Sr2GeI2 (space group C2/m, monoclinic), temperature: 600, bands: hse06, doping: 19
functional: Boltzmann transport at a constant relaxation time (r2SCAN's bands fitted to HSE06's, with spin-orbit coupling)
CRTA Seebeck coefficient α at n_h = 10¹⁹ cm⁻³ and T = 600 K: 392 μV/K
conductivity effective mass m*_c for 10¹⁹ cm⁻³ p-type doping at 600 K: 1.06 m_e
complexity factor at 600 K under 10¹⁹ cm⁻³ hole doping: 1.6
maximum p-type power factor at 600 K (τ = 10 fs): 15.1 μW/(cm K²)
doping-optimized p-type power factor along the most favorable axis at 600 K for a 10 fs scattering time: 34.1 μW/(cm K²)
p-type power factor anisotropy at 600 K (best-axis peak over worst-axis value at the same doping): 337.5

NdAsSe (space group Imm2)
functional: r2SCAN+rVV10
remark: 4f moments left out
magnetic moment per atom: 0.00 μB per atom